Calculated properties

* triclinic Ga13In2SbO24(01-1) surface (P1): DFT (r2SCAN) surface energy γ 0.69 J/m^2